First-principles data

We ran r2SCAN+D3(BJ) on SnGe3O8 (Cmmm) and found that its volume is 10.0 Å³ per atom.

We ran DFT (PBEsol) on CSi11 (Cm, monoclinic) and found that its formation energy is 0.13 eV per atom.